## monoclinic (P21/c) ZrO2 with Sc on 12.5% of the cation sites and compensating vacancies on 3.12% of the O sites, clamped to the polar phase's (111) plane at +2% biaxial strain, in its own lowest orientation, one quasi-random Zr28Sc4O62 cell
r2SCAN+rVV10 results
mean Born effective charge on Sc atoms: 3.92 e
mean Born effective charge on Zr atoms: 5.26 e
mean Born effective charge on O atoms: -2.63 e